DFT results

Within PET-MAD-S 1.6+D3(BJ) (machine-learned potential), D019 Ti<sub>3</sub>Ga (space group P6<sub>3</sub>/mmc, #194) is found to have a lowest optical phonon frequency at Γ (imaginary shown as negative) of 139.3 cm-1.
InAlO<sub>3</sub> (space group R3c, #161) was studied in PBEsol, where its lowest optical phonon frequency at Γ (imaginary shown as negative) equals 144.8 cm-1 and its ⟨ε<sub>∞</sub>⟩ equals 4.213.
KEuHfNbO<sub>6</sub> (space group F-43m, #216) was studied in PET-OMat-S (machine-learned potential), where its lowest optical phonon frequency at Γ (imaginary shown as negative) equals -127.7 cm-1.
Within LDA, wurtzite InSb (space group P63mc) (-0.75% uniaxial strain along [1-100]) is found to have a lowest optical phonon frequency at Γ (imaginary shown as negative) of 29.50 cm-1.
purple plague (AuAl2) (space group Fm-3m) (+1.6% uniaxial strain along [001]) was studied in EAM (force field), where its lowest optical phonon frequency at Γ (imaginary shown as negative) equals 165.9 cm-1.
Within LDA, antifluorite sodium sulfide ((001) in-plane biaxial strain of +0.8%) is found to have a lowest optical phonon frequency at Γ (imaginary shown as negative) of 193.1 cm-1.
Within PET-OMat-S (machine-learned potential), IrNi<sub>3</sub>Cu<sub>2</sub>Al<sub>4</sub> (space group P3m1, #156) is found to have a lowest optical phonon frequency at Γ (imaginary shown as negative) of 72.97 cm-1.
Ge3Si (space group P-4m2) (+1.5% uniaxial strain along [100]) was studied in GFN1-xTB (tight binding), where its lowest optical phonon frequency at Γ (imaginary shown as negative) equals 71.03 cm-1.
NaY2FeO6 (space group R-3) was studied in SevenNet-l3i5 (machine-learned potential), where its lowest optical phonon frequency at Γ (imaginary shown as negative) equals 130.8 cm-1.
GeHf<sub>2</sub>O<sub>6</sub> (space group C222, #21) was studied in PBEsol, where its lowest optical phonon frequency at Γ (imaginary shown as negative) equals -29.19 cm-1.
wurtzite zinc sulfide (space group P6<sub>3</sub>mc, #186) (+1.5% strain applied along the [0001] axis) was studied in Stillinger-Weber (force field), where its lowest optical phonon frequency at Γ (imaginary shown as negative) equals 83.64 cm-1.
Ruddlesden-Popper barium orthoplumbate (at 5 GPa) was studied in PBE, where its lowest optical phonon frequency at Γ (imaginary shown as negative) equals 78.53 cm-1.
Within MACE-MPA-0 (machine-learned potential), SrFe<sub>2</sub>HfO<sub>6</sub> (space group R32, #155) is found to have a lowest optical phonon frequency at Γ (imaginary shown as negative) of -220.1 cm-1.
Within PBE, WGe<sub>2</sub> (tungsten digermanide) (space group I4/mmm, #139) ((100) in-plane biaxial strain of +0.5%) is found to have a lowest optical phonon frequency at Γ (imaginary shown as negative) of 161.5 cm-1.
Within PBE, PbSn (space group R-3m, #166) ((10-10) in-plane biaxial strain of -3%) is found to have a lowest optical phonon frequency at Γ (imaginary shown as negative) of 30.18 cm-1.
NiSi<sub>2</sub> (nickel disilicide) (space group Fm-3m, #225) was studied in PET-OMat-S (machine-learned potential), where its lowest optical phonon frequency at Γ (imaginary shown as negative) equals 292.4 cm-1.
Sb<sub>2</sub>NAs (space group P-4m2, #115) was studied in PBE, where its lowest optical phonon frequency at Γ (imaginary shown as negative) equals -100.5 cm-1.
When unstrained GaN (hexagonal, P63mc) is measured, the electronic permittivity is 5.35 (298 K). When unstrained GaN (wurtzite, P63mc) is measured, the refractive index is 2.3 (300 K). Within PBEsol, hexagonal gallium nitride ((0001) in-plane biaxial strain of -1.5%) is found to have a lowest optical phonon frequency at Γ (imaginary shown as negative) of 134.1 cm-1, a ⟨ε<sub>∞</sub>⟩ of 5.744 and a mean long-wavelength refractive index of 2.397.
InAl<sub>2</sub>As<sub>3</sub> (space group C222, #21) was studied in MACE-MPA-0+D3(BJ) (machine-learned potential), where its lowest optical phonon frequency at Γ (imaginary shown as negative) equals 62.29 cm-1.
Within PBEsol, KGaSe2 (space group I-42d) is found to have a lowest optical phonon frequency at Γ (imaginary shown as negative) of 44.80 cm-1, a ⟨ε<sub>∞</sub>⟩ of 5.551 and a mean long-wavelength refractive index of 2.356.
HgZnSe<sub>2</sub> (space group R3m, #160) ((0001) in-plane biaxial strain of +1%) was studied in PBEsol, where its lowest optical phonon frequency at Γ (imaginary shown as negative) equals 31.57 cm-1.
Within PBEsol, Sc2InN3 (space group Immm) (+1.2% biaxial strain in the (001) plane) is found to have a lowest optical phonon frequency at Γ (imaginary shown as negative) of 133.6 cm-1, a ⟨ε<sub>∞</sub>⟩ of 9.610 and a mean long-wavelength refractive index of 3.100.
Al<sub>2</sub>NP (space group P3m1, #156) was studied in PET-OMat-S (machine-learned potential), where its lowest optical phonon frequency at Γ (imaginary shown as negative) equals 150.3 cm-1.
TaNbC2 (space group R-3m) was studied in PBE, where its lowest optical phonon frequency at Γ (imaginary shown as negative) equals 95.66 cm-1.
Within LDA, Hg2AsBr (space group R3m) is found to have a lowest optical phonon frequency at Γ (imaginary shown as negative) of 16.85 cm-1.
Within SevenNet-l3i5 (machine-learned potential), InGaZnO<sub>4</sub> (IGZO) (space group R3m, #160) ((0001) in-plane biaxial strain of +1.2%) is found to have a lowest optical phonon frequency at Γ (imaginary shown as negative) of 85.99 cm-1.
Within PBE, InGaPAs (space group P3m1, #156) is found to have a lowest optical phonon frequency at Γ (imaginary shown as negative) of 52.77 cm-1.
VO2 (space group P42/mnm) (on the lattice of SnO2) was studied in SevenNet-0 (machine-learned potential), where its lowest optical phonon frequency at Γ (imaginary shown as negative) equals -337.2 cm-1.
Within PET-MAD-S 1.6 (machine-learned potential), HfTiC2 (space group Cmmm) is found to have a lowest optical phonon frequency at Γ (imaginary shown as negative) of -302.1 cm-1.
NaBeAs (space group F-43m, #216) was studied in PET-MAD-S 1.6 (machine-learned potential), where its lowest optical phonon frequency at Γ (imaginary shown as negative) equals 241.2 cm-1.
MgHgZnS<sub>3</sub> (space group P3m1, #156) was studied in PET-MAD-S 1.6 (machine-learned potential), where its lowest optical phonon frequency at Γ (imaginary shown as negative) equals -87.61 cm-1.
Within PET-OMAD-S (machine-learned potential), GeZnTe<sub>2</sub> (space group I4/mcm, #140) is found to have a lowest optical phonon frequency at Γ (imaginary shown as negative) of -59.05 cm-1.